Calculated properties

compound & symmetry & theory & X-ray linear dichroism (XLD) at the oxygen K edge [Mb] & energy of the first O K-edge peak below the conduction band minimum (BSE) [eV] \\
\hline
Na2(NO3)I & No. 155 & BSE on r2SCAN & 7.188 & 5.1 \\
(NO2F)(ClF5) & Cm & BSE on r2SCAN & 10.722 & 5.6 \\
(ClO2)SbF6 & No. 35 & BSE on r2SCAN & 10.412 & 5.8 \\
NH3OF4 & No. 1 & BSE on r2SCAN & 15.278 & 7.5 \\
H2OF3 & No. 5 & BSE on r2SCAN & 10.636 & 7.9 \\